formula & case & theory & remark & boron-11 quadrupole coupling constant (QCC) [MHz] & spin density integrated over the atom's Voronoi cell [electrons] \\
\hline
Si & boron at an interstitial site, charge 0, spin 1/2, about Cs symmetry, nucleus: B with 4 Si at 1.98 to 2.14 Å, part of the defect and with the most spin & r²SCAN on HSE06 geometries & this charge is never the stable one & -1.22 & 0.359 \\